First-principles data

Calculations on a Ga atom (bonded to 4 O; 3.37 Å from the defect) at an O vacancy (charge 0; the missing O was bonded to 2 Ga and 1 Zn; nearest metals Zn at 1.5 Å, Ga at 1.6 Å, Ga at 2.3 Å, Ga at 2.5 Å and Ga at 3.4 Å) in amorphous In-Ga-Zn oxide (In:Ga:Zn = 2:1:1) with LAK on r2SCAN geometries (remark: such values missed their lab check; a learned potential made the glass) yield a gallium-71 quadrupolar coupling C_Q of 11.2 MHz.

Calculations on a surface Ni atom (bonded to 4 Si, and to 2 C of the adsorbate; 0.2 Å above the adsorbate-free surface's top heavy atom) beside intact adsorbed hexafluoroacetylacetone (enol) on bare Pnma-NiSi(010) (shortest cell edge along b) (coverage = 0.89/nm2) with PBEsol ΔSCF on r2SCAN+rVV10 geometries (remark: its lab check passed, but had no case like this; the thin slab distorts; the surface is metastable, as it has a lower form) yield a Ni 2p3/2 binding energy shift relative to the substrate peak of -0.22 eV.

With B3LYP-D4/C-PCM with no outer waters, we obtain for the monocation [In(C₄H₅NO₄)(H₂O)₄]⁺ in water solution (capped trigonal prismatic, singlet, ligand bound by 1 amine N and 2 carboxyl O; ligand, in any protonation state: iminodiacetate) a highest harmonic frequency of 3816 1/cm.

With LDA on r2SCAN geometries, we obtain for the antiphase domain boundary on (001) in cubic Au1 Cu3 (Pm-3m) (fault vector 1/2[110]) (remark: the same calculation in r2SCAN missed its lab check) a fault energy per unit area of 46.6 mJ/m².

With ωB97M-V/SMD//B3LYP-D4, we obtain for the aqueous oxidation of the Ge-Ge bond of Ge(GeH3)(SiH3)(OH)-GeH3 (a cluster model of SiGe) by peracetic acid (3 extra explicit waters, c(etchant) = 1 mol/L, oxidation in one step) (remark: this method missed its lab check) an electronic energy of the entrance-channel complex relative to the separated-reactant asymptote of -44.8 kJ mol⁻¹ and an electronic energy of the product complex relative to the isolated reactants of -420.4 kJ mol⁻¹.

Calculations on the reaction HF(g) → F(surface) + 1/2 H2(g) on initially clean Al(100) after adsorption of 18.9 F atoms per nm² (1.27 nm² surface cell) with r2SCAN+rVV10 (remark: this method missed its lab check; a rebuilt layer, which a real surface needn't reach) yield a cumulative average reaction energy up to this coverage, starting from zero of -2.10 eV.

Calculations on the etch step (*O)3SiF + CHF3(g) → (*O)2SiF2 + *OCHF2 (CHF3 breaking the Si-O back bond) on a-SiO₂ (4.1 OH/nm²) (1.45 nm² slab cell, reaction at the Si with starting bonds of 1.58 Å to F and 1.60, 1.61 and 1.63 Å to O, of which the 1.63 Å one is cleaved) with HSE06-D3(BJ)//r2SCAN+rVV10 (remark: one patch of a glass that a learned potential made; one site of one small amorphous model; the reference surface relaxed to a lower form; the saddle may be that of another motion; the surface is metastable, as it has a lower form) yield a calculated thin-slab energy gap at the reaction saddle point, taking surface states into account of 3.45 eV.

Calculations on the beryllium–molybdenum neutral-atom pair in isolation (lowest state found, referenced to the free atoms) with scalar-relativistic PBE0 (remark: not checked against measurements) yield a V(r = 0.8 Å) of 83.55 eV, a V(r = 0.9 Å) of 51.38 eV, a V(r = 1 Å) of 31.79 eV, a V(r = 1.1 Å) of 20.12 eV, a V(r = 1.2 Å) of 13.29 eV and a V(r = 1.3 Å) of 9.141 eV.

Calculations on the gas-phase dissociative ionization e⁻ + BMe(OH) → B(OH) + CH3⁺ + 2 e⁻ with CCSD(T)//ωB97X-D3(BJ) (remark: not checked against measurements) yield a thermochemical threshold Eth(0 K) of 12.06 eV.

Calculations on Ge on Al's site next to a vacancy of O in alpha-Al2O3 (R-3c) (charge -2, spin 1/2, about C1 symmetry, nucleus: Ge with 2 O at 2.13 to 2.41 Å and 2 Al at 2.34 to 2.36 Å, part of the defect and with the most spin) with r2SCAN on HSE06 geometries (remark: the sign means little, as η is near 1) yield a nuclear quadrupole coupling constant CQ of ⁷³Ge of 207 MHz.

Calculations on the complex formed by aluminum-site silicon and aluminum-site boron in Al1 N1 (minimum-energy configuration at every charge state) with DD-r2SCAN (remark: not checked against measurements) yield a relaxation volume (charge state +1, electron reservoir at the VBM) of -10.3 Å3, a relaxation volume for q = +1, EF at the CBM of -3.3 Å3, a slope of defect formation energy vs. (001) biaxial tensile strain, charge state +1, Fermi level at VBM of 283 meV/%, a rate of change of the formation energy with uniaxial-stress tensile strain along [100], q = +1, Fermi energy at the valence band edge, lowest value over orientations of 63 meV/% and a max. dE_f/dε over orientations (uniaxial stress ∥ [100], tensile ε > 0, q = +1, EF = E_VBM) of 160 meV/%.

With LAK on r2SCAN geometries, we obtain for a Ga atom (neighbours O at 1.81, 1.84, 1.85 and 1.86 Å; nearest metal Ga at 2.84 Å; 2.88 Å from the defect) at interstitial H (charge 0; as unbonded H; nearest metals Ga at 2.2 Å, Ga at 2.9 Å, Ga at 3.0 Å, Ga at 3.1 Å and Ga at 3.1 Å) in amorphous InGaO_x (In/Ga = 1/5) (remark: a learned potential made the glass; this form is never the stable one in HSE06) a s-orbital spin population in the atom's PAW sphere of -0.001 electrons, a p component of the local spin magnetization in the PAW sphere of -0.002 electrons and a nd↑ − nd↓ in the atom's PAW sphere of 0.001 electrons.

Calculations on a vacancy of P next to interstitial H in zinc-blende GaP (F-43m) (in its lowest form at each charge) with r²SCAN (remark: not checked against measurements) yield a relaxation volume (charge state -1, electron reservoir at the VBM) of -11.5 Å3, a relaxation volume for q = -1, EF at the CBM of -8.5 Å3, a lower bound over defect orientations of the formation energy change per unit tensile biaxial strain in the (001) plane, charge -1, Fermi level at VBM of 15 meV/%, a largest (most positive) strain derivative of the formation energy among defect orientations, (001) biaxial tension, charge state -1, Fermi level at the valence band maximum of 187 meV/%, a rate of change of the formation energy with uniaxial-stress tensile strain along [110], q = -1, Fermi energy at the valence band edge, lowest value over orientations of -12 meV/% and a max. dE_f/dε over orientations (uniaxial stress ∥ [110], tensile ε > 0, q = -1, EF = E_VBM) of 160 meV/%.

With rev-vdW-DF2, we obtain for CCHCCO* on Ru(10-11) a net Bader charge of the adsorbate of -1.04 e, a ΔΦ (after minus before adsorption) at one adsorbate per 0.93 nm² of 0.25 eV and a wavenumber of the stiffest harmonic adsorbate mode of 3008 1/cm.

Calculations on the reaction POF3* → PF3* + O* on Ir(111) precovered with 2.9 PF3 per nm² (1.03 nm² cell) with harmonic transition-state theory on rev-vdW-DF2 (remark: this method missed its lab check on clean surfaces' barriers; any barrier to entering the layer is left out) yield a decadic logarithm of the reactive sticking coefficient at 300 °C in the absence of blocking by the layer of -0.5.

Calculations on sphalerite-type Ga₀.₇₅Sc₀.₂₅N with In occupying 4.17% of the cation sublattice (zero pressure, one Ga₃₄Sc₁₂In₂N₄₈ SQS) with r2SCAN+rVV10 yield an effective coordination number of Ga of 4.0, an average bond distance of Ga to its bonded neighbors of 1.960 angstrom, an effective coordination number of Sc of 4.0, an average bond distance of Sc to its bonded neighbors of 2.071 angstrom, an effective coordination number of In of 4.0 and an average bond distance of In to its bonded neighbors of 2.127 angstrom.

With r²SCAN, we obtain for Ca-doped antipolar orthorhombic Pbca Hf₀.₅Zr₀.₅O₂ with 3.12% Ca on the cation sites and 1.56% charge-compensating O vacancies on the O sites (0% biaxial strain relative to the polar phase's (001) plane, lowest-energy orientation for this phase, one Zr₁₆Hf₁₅CaO₆₃ SQS cell) (remark: not checked against measurements) a shortest lattice parameter of the pseudocubic cell of 5.056 angstrom, a length of the middle pseudocubic axis of 5.090 angstrom and a largest of the three pseudocubic cell lengths of 5.269 angstrom.

Calculations on a vacuum-separated ZrO₂ (101) slab containing 2 cation planes and constructed from the tetragonal structure (space group P42/nmc) (indexed with a = 3.6 Å, b = 3.6 Å, c = 5.2 Å, coverage of 4 H₂O per 45 Å² on each surface) with r2SCAN on r2SCAN+rVV10 geometries (remark: not checked against measurements; sensitive to the arrangement of H) yield a magnitude of the vacuum-level offset between the two faces of 0.00 eV.

Calculations on hafnium-site arsenic in monoclinic HfO₂ (P2₁/c) (total magnetization (μB): 1 for q = -4, 0 for q = -5) with HSE06 + one-dimensional multiphonon theory (remark: it has rearranged away from the named sites; one charge is never the lowest (negative U); the repulsion is overstated; such values missed their lab check badly, and real capture can be far faster) yield an electron trapping cross-section at 300 K, direct multiphonon mechanism, trap charge -4 before capture of 1.4e-22 cm², an electron trapping cross-section at 150 K, direct multiphonon mechanism, trap charge -4 before capture of 1.2e-24 cm², an electron trapping cross-section at 450 K, direct multiphonon mechanism, trap charge -4 before capture of 1.3e-21 cm², a Cn (300 K, direct multiphonon capture, defect charge q = -4 before capture) of 1.3e-15 cm³/s and an Eσ for electron capture near 300 K, initial charge state q = -4 of 0.16 eV.

With r2SCAN + SOC, we obtain for B2 PdBe (Pm-3m) (r2SCAN lattice parameters and atomic positions) (remark: the lattice has imaginary phonons at 295 K in one or more functionals) a resistivity–mean free path product, constant-λ approximation of 8.03 ×10⁻¹⁶ Ω m².

Calculations on the dissociation of adsorbed CCHCHCHCO into adsorbed CCHCHCHC and O on O-precovered Rh(111) (7.9 O atoms per nm²) (surface cell area 1.01 nm²) with RPBE//rev-vdW-DF2 (remark: the barrier may be too high, as the path starts above the reactants' lowest state; the layer rearranges into a higher form than its reference, and a lower one may exist; the search may have missed a lower arrangement of the layer) yield a transition-state energy relative to that on the clean surface, both referenced to the gas phase of 2.57 eV.

With transition-state theory on r2SCAN+rVV10 with RPBE's prefactor, we obtain for a single Ru adatom at a B step (with a triangular microfacet) of fcc Co(111) (remark: this method missed its lab check on barriers) a step-down hop rate per path at 25 °C of 4.1e-07 s⁻¹, a step-down hop rate per path at 100 °C of 0.0024 s⁻¹, a step-down hop rate per path at 250 °C of 46 s⁻¹ and a step-down hop rate per path at 400 °C of 11000 s⁻¹.

Calculations on gaseous SnMe3(O2CH) (name: (formato)trimethyltin) with ωB97X-D3(BJ) yield a widest angle at tin between Sn–C and Sn–O bonds of 148 degrees and an angle subtended at Sn by two O atoms of 51 degrees.

With rev-vdW-DF2 with spin-orbit coupling, we obtain for a 5-layer stack of WSe2 in AbA BcB CbC AcA CaC stacking (sites lettered from the bottom, anions in capitals) (remark: not checked against measurements) a valence-band maximum (VBM) at Γ vs. vacuum above the slab of -4.998 eV, a wavefunction weight on layer 1 from the bottom at the valence band edge Ev of 6 %, a wavefunction weight on layer 2 from the bottom at the valence band edge Ev of 33 %, a wavefunction weight on layer 3 from the bottom at the valence band edge Ev of 40 %, a wavefunction weight on layer 4 from the bottom at the valence band edge Ev of 18 % and a wavefunction weight on layer 5 from the bottom at the valence band edge Ev of 3 %.